Simulation summary

Crystal	Space group	Method	Remark	net magnetic moment μ [μB per atom]
Ti6BeBi2	P-62m, #189	DFT-r2SCAN	the magnetic order is undecided	0.00
pyrochlore Mn2In2O7	-	DFT-r2SCAN	-	0.55
SrSb2	P21/m, #11	rev-vdW-DF2	-	0.00
Sc6O5	C2/m, #12	DFT-r2SCAN	-	0.00
sodium tetratitanate	C2/m, #12	r2SCAN+U	-	0.00
PdSeS	P212121, #19	r2SCAN+rVV10	-	0.00
Pd5Se2	C2/c, #15	DFT-r2SCAN	-	0.00
monoclinic indium tantalate	-	DFT-r2SCAN	-	0.00